Simulation summary

Compound & Symmetry & Case & Method & Remark & Result \\
\hline
Co3B & Pnma & dilute Al dopant & r2SCAN meta-GGA & it replaces Co & ΔH_sol at saturation 0.43 eV; solute misfit volume 1.8 Å³ per solute atom \\
NbN & Fm-3m & dilute Co solute & r2SCAN meta-GGA & it replaces Nb & ΔH_sol at saturation 1.13 eV; solute misfit volume -2.7 Å³ per solute atom; impurity magnetic moment 2.0 μ_B \\
NiPdGe & P4/nmm & dilute P dopant & r2SCAN meta-GGA & it replaces Ge & ΔH_sol at saturation 0.31 eV; solute misfit volume -2.3 Å³ per solute atom \\
Ni3B & Pnma & dilute Si dopant & r2SCAN meta-GGA & it replaces B & ΔH_sol at saturation 0.78 eV; solute misfit volume 7.7 Å³ per solute atom \\
BaMo6S8 & R-3 & dilute Mn dopant & r2SCAN meta-GGA & it replaces Ba & ΔH_sol at saturation 0.78 eV; solute misfit volume -6.1 Å³ per solute atom; impurity magnetic moment -4.2 μ_B \\
FePd2Se2 & Ibam & dilute Al dopant & r2SCAN meta-GGA & it replaces Se & ΔH_sol at saturation 1.15 eV; solute misfit volume -1.2 Å³ per solute atom \\
Er2Ni2Al & Immm & dilute Ru solute & r2SCAN meta-GGA & it replaces Ni & ΔH_sol at saturation 0.06 eV; solute misfit volume 3.7 Å³ per solute atom \\
L12 ScAl3 & - & dilute Mn dopant & r2SCAN meta-GGA & it replaces Sc & ΔH_sol at saturation 0.35 eV; solute misfit volume -6.5 Å³ per solute atom; impurity magnetic moment 3.6 μ_B \\
LaNiSn & Pnma & dilute Y dopant & r2SCAN meta-GGA & it replaces La & ΔH_sol at saturation 0.39 eV; solute misfit volume -4.5 Å³ per solute atom \\
rock-salt VN & - & dilute Pt dopant & r2SCAN meta-GGA & it replaces N & ΔH_sol at saturation 4.43 eV; solute misfit volume 15.6 Å³ per solute atom \\
Zr3Al3C5 & P63/mmc & dilute V solute & r2SCAN meta-GGA & it replaces Al & ΔH_sol at saturation 1.16 eV; solute misfit volume 0.6 Å³ per solute atom \\
tetragonal Nb3Si & - & dilute Sb dopant & r2SCAN meta-GGA & it replaces Si & ΔH_sol at saturation 1.02 eV; solute misfit volume 9.6 Å³ per solute atom \\
hexagonal Mn3Ge & P63/mmc & dilute Ga solute & r2SCAN meta-GGA & it replaces Ge & ΔH_sol at saturation -0.07 eV; solute misfit volume 1.0 Å³ per solute atom \\
Sc2Rh5ZnB2 & P4/mbm & dilute Al dopant & r2SCAN meta-GGA & it replaces Zn & ΔH_sol at saturation -0.03 eV; solute misfit volume -0.1 Å³ per solute atom \\
Mo3S4 & R-3 & dilute Mn dopant & r2SCAN meta-GGA & it replaces Mo & ΔH_sol at saturation 0.95 eV; solute misfit volume 2.0 Å³ per solute atom; impurity magnetic moment 2.9 μ_B \\
orthorhombic RuB2 & - & dilute Cr dopant & r2SCAN meta-GGA & it replaces Ru & ΔH_sol at saturation 0.05 eV; solute misfit volume -3.1 Å³ per solute atom \\
Mn2Co2Al7 & C2/m & dilute Si dopant & r2SCAN meta-GGA & it replaces Al & ΔH_sol at saturation 0.11 eV; solute misfit volume -3.9 Å³ per solute atom; impurity magnetic moment 0.1 μ_B \\
chalcopyrite CuInSe2 & I-42d & dilute Te solute & r2SCAN meta-GGA & it replaces Se & ΔH_sol at saturation 0.13 eV; solute misfit volume 10.4 Å³ per solute atom \\
NiPt3 & P4/mmm & dilute Pd dopant & r2SCAN meta-GGA & it replaces Pt & ΔH_sol at saturation -0.05 eV; solute misfit volume -0.5 Å³ per solute atom; impurity magnetic moment 0.2 μ_B \\
HfTe3 & P2_1/m & dilute Al dopant & r2SCAN+rVV10 & it replaces Hf & ΔH_sol at saturation 1.34 eV; solute misfit volume 7.5 Å³ per solute atom \\
Pt2ZrGa & Cmcm & dilute Pd dopant & r2SCAN meta-GGA & it replaces Pt & ΔH_sol at saturation 0.06 eV; solute misfit volume -0.2 Å³ per solute atom \\
ordered Sn0.125Ge0.875 & P-43m & dilute Ir dopant & r2SCAN meta-GGA & it replaces Sn & ΔH_sol at saturation 1.46 eV; solute misfit volume -13.5 Å³ per solute atom \\
C40 TaSi2 & P6_222 & dilute Zr dopant & r2SCAN meta-GGA & it replaces Ta & ΔH_sol at saturation 0.52 eV; solute misfit volume 5.5 Å³ per solute atom; strongest impurity–vacancy binding energy (vacancy on a neighbouring site) 0.01 eV \\
Cr2N & P-31m & dilute Cu dopant & r2SCAN meta-GGA & it replaces Cr & ΔH_sol at saturation 1.24 eV; solute misfit volume 1.8 Å³ per solute atom \\
LuPt2Si & Pnma & dilute Ga solute & r2SCAN meta-GGA & it replaces Si & ΔH_sol at saturation -0.01 eV; solute misfit volume 3.1 Å³ per solute atom \\
WCo7 & P-6m2 & dilute Mn dopant & r2SCAN meta-GGA & it replaces W & ΔH_sol at saturation -0.22 eV; solute misfit volume 0.7 Å³ per solute atom; impurity magnetic moment 3.3 μ_B \\
G-phase MnAl12 & - & dilute Ir dopant & r2SCAN meta-GGA & it replaces Mn & ΔH_sol at saturation 0.56 eV; solute misfit volume -1.1 Å³ per solute atom; impurity magnetic moment 0.1 μ_B \\
Zr3GaC2 & P6_3/mmc & dilute As dopant & r2SCAN meta-GGA & it replaces Ga & ΔH_sol at saturation -0.22 eV; solute misfit volume -3.3 Å³ per solute atom \\
Ti6Si2B & P-62m & dilute O_B & r2SCAN meta-GGA & - & ΔH_sol at saturation 1.39 eV; solute misfit volume -2.0 Å³ per solute atom \\
Hf2TiN2 & C2/m & dilute Si dopant & r2SCAN meta-GGA & it replaces N & ΔH_sol at saturation 3.86 eV; solute misfit volume 15.6 Å³ per solute atom \\
2H-TaS2 & P6_3/mmc & dilute C_S & r2SCAN+rVV10 & - & ΔH_sol at saturation 2.34 eV; solute misfit volume 1.3 Å³ per solute atom \\
B2 RuAl & Pm-3m & dilute Hf solute & r2SCAN meta-GGA & it replaces Al & ΔH_sol at saturation 0.06 eV; solute misfit volume 7.9 Å³ per solute atom; strongest impurity–vacancy binding energy (vacancy on a neighbouring site) 0.00 eV \\